First-principles data

Calculations on C11H14N2OS (P-1) with r2SCAN+rVV10 shifted to the HSE06 gap yield a direct absorption onset at α = 1 μm⁻¹ of 4.30 eV, a calculated absorption threshold measured from the band-gap energy of 0.12 eV, a direct absorption onset at α = 10 μm⁻¹ of 4.50 eV, an absorption coefficient at 589 nm from direct transitions of 0.00 per μm and an ideal PCE at 0.5 μm absorber thickness (direct transitions only) of 0.0 %.
With r2SCAN+U shifted to the HSE06 gap, we obtain for KCr(SO4)2 (P-3) a direct absorption onset at α = 1 μm⁻¹ of 5.08 eV, a calculated absorption threshold measured from the band-gap energy of 0.05 eV, a direct absorption onset at α = 10 μm⁻¹ of 5.34 eV, an absorption coefficient at 589 nm from direct transitions of 0.00 per μm and an ideal PCE at 0.5 μm absorber thickness (direct transitions only) of 0.0 %.
Calculations on CsGaHfCl6 (P-31c) with r2SCAN+rVV10 shifted to the HSE06 gap yield a direct absorption onset at α = 1 μm⁻¹ of 4.29 eV, a calculated absorption threshold measured from the band-gap energy of 0.04 eV, a direct absorption onset at α = 10 μm⁻¹ of 4.29 eV, an absorption coefficient at 589 nm from direct transitions of 0.00 per μm and an ideal PCE at 0.5 μm absorber thickness (direct transitions only) of 0.0 %.
Calculations on ordered CaI1.5Cl0.5 (C2/m) with r2SCAN+rVV10 shifted to the HSE06 gap yield a direct absorption onset at α = 1 μm⁻¹ of 5.31 eV, a calculated absorption threshold measured from the band-gap energy of 0.53 eV, a direct absorption onset at α = 10 μm⁻¹ of 5.52 eV, an absorption coefficient at 589 nm from direct transitions of 0.00 per μm and an ideal PCE at 0.5 μm absorber thickness (direct transitions only) of 0.0 %.